Computed values

According to r²SCAN, cubic Li2PdCuH6 in Fm-3m has a H s component of N(E_F) of 0.061 per eV per atom of any kind. At the r²SCAN level, tetragonal Na2PdH2 in I4/mmm shows a H s component of N(E_F) of 0.008 per eV per atom of any kind. According to r²SCAN, cubic YRuCdH6 in F-43m has a H s component of N(E_F) of 0.087 per eV per atom of any kind.